Compound, Space group, Case, Theory, Remark, Result
GaNiMgSr, R3m, "neutral nickel on the magnesium site (Ni_Mg), 32-atom simulation cell, with respect to the elemental phases", r2SCAN+rVV10, -, defect formation energy 0.23 eV
InAgPtSc, F-43m, -, HSE06 hybrid DFT, doubtful: it includes the strain energy of another functional's geometry, formation enthalpy -0.76 eV per atom
Ni5Co3, P2/m, -, rev-vdW-DF2, -, net magnetization 0.99 μB/atom
Zn2Au4YMg, R-3m, "scandium substitutional on yttrium (Sc_Y), on 1 of 4 sublattice sites", PET-OMAD-S (machine-learned potential), -, substitutional energy 0.27 eV
Ti4NbAl11, P4mm, "neutral Ti vacancy (site 4 of 4), 64-atom cell, from the pure elements", r2SCAN meta-GGA, -, defect formation energy 2.04 eV
FeNb3Zr2, R-3m, "molybdenum substitutional on iron (Mo_Fe), on 1 of 4 sublattice sites", r2SCAN+rVV10, -, substitutional energy -0.35 eV
In3RhIr2Zr3, P-62m, -, DFT-LDA, "doubtful: the average over energy may be far from the value at the Fermi level itself, and can even change the other way", DOS within ~0.4 eV of EF 0.563 states/eV per atom
Y2VIr3, R-3m, "neutral Y-on-V antisite, 24-atom cell, from the pure elements", MACE-MPA-0 (machine-learned potential), -, defect formation energy 1.18 eV
Ga4NP2As, P3m1, "(11-20) facet, 9.3 Å slab", HLE17, "doubtful: the cells may differ in a second way, such as a distortion that only some of them made, so their differences needn't come from the stated change", EA 4.74 eV
Ti2HfIr2CoGa2, P-4m2, -, r2SCAN meta-GGA, -, cell length a 3.931 Å; c-axis lattice parameter 7.695 Å; ρ 11.97 g/cc; average distance from each atom to its closest neighbor 2.638 Å; average distance from Ga to its 13 nearest neighbors 2.812 Å
AlCu3La3, P2_1/m, "neutral lanthanum vacancy (V_La) (15-fold site), 28-atom simulation cell, with respect to the elemental phases", r2SCAN+rVV10, -, defect formation energy 2.26 eV
alpha-SnO, -, "bromine substitutional on oxygen (Br_O), on 1 of 16 sublattice sites", OFR2, doubtful: it includes the strain energy of another functional's geometry, substitutional energy 3.76 eV
Fe3Pt4Ni2, C2/m, "(001) surface, 7.6 Å film", HSE12s, doubtful: it includes the strain energy of another functional's geometry, E_surf 1.70 J/m^2
HfSiO4, I41/amd, "Cu substituting for Hf, 1 in 8", SOGGA, doubtful: the cell isn't fully relaxed, substitutional energy 13.50 eV
VNbS5, P2_1/m, -, PBEsol+DMFT, -, largest long-lived d-shell local moment in the paramagnetic state 0.625 μB; highest instantaneous on-site magnetic moment of the d electrons 1.880 μB; quasiparticle mass renormalization 1.587
AgScGe, P-6m2, "(11-20) facet, 8.6 Å slab", HSE06 hybrid DFT, doubtful: it includes the strain energy of another functional's geometry, E_surf 1.28 J/m^2
Sn4GeSi7, P1, "aluminum substitutional on tin (Al_Sn) (site 2 of 4), on 1 of 12 sublattice sites", r2SCAN meta-GGA, -, cell length a 4.035 Å; b 8.260 Å; c-axis lattice parameter 9.284 Å; ⟨d⟩ from the doped site to its 4 NNs 2.582 Å; atomic volume change ΔΩ/Ω0 -1.135 %
Al3PSb2, P3m1, "neutral antimony vacancy (V_Sb) (site 2 of 4), 36-atom simulation cell, with respect to the elemental phases", HSE06 hybrid DFT, doubtful: it includes the strain energy of another functional's geometry, defect formation energy 3.73 eV
SrIr2As2, I4/mmm, -, PET-OMat-S (machine-learned potential), -, volume per atom 20.5 Å³ per atom
ordered VW2.5Mo2.5, C2/m, -, HSE12, -, DOS within ~0.4 eV of EF 0.331 states/eV per atom
Au6SrBa2, P6/mmm, "(10-10) facet, 7.1 Å slab", DFT (PBEsol), -, workfunction 3.25 eV
Cd6Te5Se, I222, -, DFT (PBEsol), -, mixing enthalpy with respect to P3121 CdTe and P3121 CdSe 4.931 meV atom⁻¹
CrMnRuSb, F-43m, "neutral Mn vacancy, 32-atom cell, from the pure elements", HSE06 hybrid DFT, doubtful: it includes the strain energy of another functional's geometry, defect formation energy 0.17 eV
Hf2CoN2, I4/mmm, "(001) surface, 5.8 Å film", DFT-LDA, -, net magnetization 0.08 μB/atom
Zn5Ag, P-62m, "neutral interstitial boron atom (B_i), 36-atom host supercell", OFR2, -, DOS within ~0.4 eV of EF 0.221 states/eV per atom
NiNbGe2, P4/nmm, "(100) surface, 11.0 Å film", DFT (PBEsol), -, E_surf 2.05 J/m^2
Ni2RuCoSi2, Pmn2_1, -, DFT (PBEsol), -, compression modulus 227 GPa
NaLa2NbO6, R3, "neutral Nb-on-La antisite (site 2 of 2), 30-atom cell", DD-r2SCANH, -, calculated highest occupied to lowest unoccupied eigenvalue gap 2.695 eV
PoHgSe2, C2/m, "sheet, 4-layer stack", DFT-LDA, -, VBM depth below vacuum 5.23 eV
W5Ta3, Im-3m, "neutral tungsten on the tantalum site (W_Ta), 32-atom host supercell", HISS, -, DOS within ~0.4 eV of EF 0.439 states/eV per atom
SnGaAg2Ba, P4/nmm, "(100) facet, 11.8 Å slab", vdW-DF3-opt2, -, calculated E_gap 0.00 eV
KCuTe, P63/mmc, "(11-20) surface, 6.6 Å film", HSE12s, -, EA 2.30 eV